Calculated properties

* GeSb2Te4 [R-3m], (10-11) surface, 3.7 Å film: PET-OMat-S (machine-learned potential) surface energy 0.28 J/m²
* Ba4S2Sb(010) surface [Cmcm], 14.6-Å-thick slab: r²SCAN+D4 (remark: doubtful: it includes the strain energy of another functional's geometry) surface energy 0.51 J/m²
* GdOCl [P4/nmm], (100) surface, 7.8 Å film: r2SCAN meta-GGA surface energy 0.81 J/m²
* Co3Cu [R-3m], (11-20) surface, 7.4 Å film: r²SCAN+rVV10 (remark: doubtful: it includes the strain energy of another functional's geometry) surface energy 2.75 J/m²